First-principles data

| compound | case | method | remark | result |
|---|---|---|---|---|
| a-InGaZnO (In:Ga:Zn = 3:1:2) | In atom (neighbours O at 2.06, 2.12, 2.16 and 2.18 Å; H at 1.87 Å; nearest metal Zn at 3.08 Å; 1.87 Å from the defect) at an O vacancy holding one H (charge +1; as H on metal; the missing O was bonded to 3 In; nearest metals In at 2.1 Å, In at 2.2 Å, In at 2.6 Å, Zn at 3.3 Å and Zn at 3.5 Å) | HSE06 on r2SCAN geometries | such values missed their lab check, which had only other elements; a learned potential made the glass | quadrupole coupling C_Q of ¹¹⁵In 106 MHz; field-gradient asymmetry η 0.76 |
| amorphous InGaZnO4 | In atom (bonded to 5 O; 2.73 Å from the defect) at interstitial H (charge -1; as H on metal; nearest metals Zn at 1.6 Å, Zn at 1.8 Å, In at 2.7 Å, In at 2.7 Å and Zn at 3.2 Å) | LAK on r2SCAN geometries | such values missed their lab check, which had only other elements; a learned potential made the glass; usually not the lowest form at this charge; includes a lasting rearrangement of the glass | quadrupole coupling C_Q of ¹¹⁵In 260 MHz |
| a-InGaZnO (In:Ga:Zn = 1:1:4) | In atom (bonded to 6 O; to 5 O without the defect; 2.64 Å from the defect) at interstitial H (charge -1; as a hydroxyl; nearest metals Zn at 2.3 Å, In at 2.6 Å, Ga at 2.7 Å, In at 2.8 Å and Ga at 2.8 Å) | LAK on r2SCAN geometries | such values missed their lab check, which had only other elements; a learned potential made the glass; it may ionize in a larger cell; metals trap two of the electrons, and in HSE06 such forms are almost never as stable as charge +1 | quadrupole coupling C_Q of ¹¹⁵In 221 MHz |
| non-crystalline In-Zn oxide of metal composition In:Zn = 1:1 | In atom (bonded to 5 O; to 6 O without the defect; 2.29 Å from the defect) at an O vacancy (charge +2; the missing O was bonded to 4 In; nearest metals In at 2.3 Å, In at 2.3 Å, In at 2.3 Å, In at 2.5 Å and In at 3.3 Å) | LAK on r2SCAN geometries | such values missed their lab check, which had only other elements; a learned potential made the glass; the structure isn't a minimum in HSE06; includes a lasting rearrangement of the glass | quadrupole coupling C_Q of ¹¹⁵In 280 MHz |
| a-InGaZnO (In:Ga:Zn = 10:1:1) | In atom (with a share of the trapped electrons; neighbours O at 2.05, 2.15 and 2.28 Å; nearest metal In at 2.88 Å; 1.3 Å from the defect) at an O vacancy (charge 0; the missing O was bonded to 3 In; nearest metals In at 1.3 Å, In at 1.9 Å, In at 2.5 Å, In at 3.6 Å and In at 3.6 Å) | HSE06 on r2SCAN geometries | such values missed their lab check, which had only other elements; a learned potential made the glass; includes a lasting rearrangement of the glass | quadrupole coupling C_Q of ¹¹⁵In 323 MHz; field-gradient asymmetry η 0.36 |
| non-crystalline In-Zn oxide of metal composition In:Zn = 1:3 | In atom (bonded to 6 O at 2.10 to 2.29 Å), no defects, quench #1 | r2SCAN with semicore states | such values missed their lab check, which had only other elements; a learned potential made the glass | quadrupole coupling C_Q of ¹¹⁵In -244 MHz |
| a-InGaZnO (In:Ga:Zn = 4:2:3) | In atom (bonded to 5 O; 3.76 Å from the defect) at interstitial H (charge -1; as H on metal; nearest metals In at 1.8 Å, In at 2.1 Å, Zn at 2.5 Å, Ga at 2.5 Å and Zn at 3.2 Å) | HSE06 on r2SCAN geometries | such values missed their lab check, which had only other elements; a learned potential made the glass; usually not the lowest form at this charge | quadrupole coupling C_Q of ¹¹⁵In 162 MHz |
| a-InGaZnO (In:Ga:Zn = 3:1:1) | In atom (bonded to 5 O at 2.07 to 2.16 Å), no defects, quench #2 | LAK on r2SCAN geometries | such values missed their lab check, which had only other elements; a learned potential made the glass | quadrupole coupling C_Q of ¹¹⁵In 298 MHz |
| non-crystalline In-Zn oxide of metal composition In:Zn = 1:5 | In atom (bonded to 6 O; 3.94 Å from the defect) at interstitial H (charge -1; as H on metal; nearest metals Zn at 1.7 Å, Zn at 1.7 Å, In at 2.7 Å, In at 3.0 Å and Zn at 3.0 Å) | HSE06 on r2SCAN geometries | such values missed their lab check, which had only other elements; a learned potential made the glass; usually not the lowest form at this charge | quadrupole coupling C_Q of ¹¹⁵In 154 MHz |
| non-crystalline In-Zn oxide of metal composition In:Zn = 2:1 | In atom (bonded to 6 O at 2.09 to 2.52 Å), no defects, quench #1 | r2SCAN with semicore states | such values missed their lab check, which had only other elements; a learned potential made the glass | quadrupole coupling C_Q of ¹¹⁵In 282 MHz |
| a-InGaZnO (In:Ga:Zn = 2:1:1) | In atom (with a share of the trapped electrons; neighbours O at 2.14, 2.23, 2.23 and 2.54 Å; nearest metal Ga at 2.80 Å; 1.75 Å from the defect) at an O vacancy holding one H (charge -1; as H on metal; the missing O was bonded to 2 In and 1 Ga; nearest metals Ga at 1.5 Å, In at 1.7 Å, In at 2.3 Å, Ga at 3.8 Å and In at 3.9 Å) | r²SCAN | such values missed their lab check, which had only other elements; a learned potential made the glass; metals trap two of the electrons, and in HSE06 such forms are almost never as stable as charge +1 | quadrupole coupling C_Q of ¹¹⁵In -367 MHz; field-gradient asymmetry η 0.32 |
| non-crystalline In-Ga oxide of metal composition In:Ga = 3:1 | In atom (bonded to 6 O; 2.62 Å from the defect) at an O vacancy holding two H (charge +2; as one H on metal and a hydroxyl; the missing O was bonded to 2 In and 2 Ga; nearest metals Ga at 2.0 Å, In at 2.2 Å, Ga at 2.2 Å, In at 2.7 Å and Ga at 3.4 Å) | HSE06 on r2SCAN geometries | such values missed their lab check, which had only other elements; a learned potential made the glass | quadrupole coupling C_Q of ¹¹⁵In 198 MHz |